Calculated properties

At the DFT (r2SCAN) level, Sc3ZnN (space group Pm-3m) shows a magnetic moment per atom of 0.00 μB/atom.
At the DFT (r2SCAN) level, InGaF4 (space group Pnma) shows a magnetic moment per atom of 0.00 μB/atom.
At the DFT (r2SCAN) level, ScVO4 (space group P2/c) shows a magnetic moment per atom of 0.00 μB/atom.
At the HSE06+D3 level, SiTeS (space group P21/c) shows a magnetic moment per atom of 0.00 μB/atom.
At the DFT (r2SCAN) level, VRh4Zn4Ga (space group Amm2) (remark: the magnetic order is undecided) shows a magnetic moment per atom of 0.04 μB/atom.
At the hybrid DFT (HSE06) level, BaCa(O2)2 (space group C2/m) shows a magnetic moment per atom of 0.00 μB/atom.
At the DFT (r2SCAN) level, LaNd3Ga4O12 (space group Pm) (remark: 4f moments left out) shows a magnetic moment per atom of 0.00 μB/atom.
At the hybrid DFT (HSE06) level, RhGeF6 (space group P-1) (remark: the magnetic order is undecided) shows a magnetic moment per atom of 0.12 μB/atom.